Calculated properties

According to LDA, trigonal Ti₂TaS₂Se₄ (space group P3m1, #156) has an electronic DOS in a window of about ±0.2 eV centered on the Fermi energy of 0.428 states/eV per atom.